We ran PBE0 on ordered Bi2Se1.5S1.5 (P2/m) and found that its calculated band gap is 1.47 eV.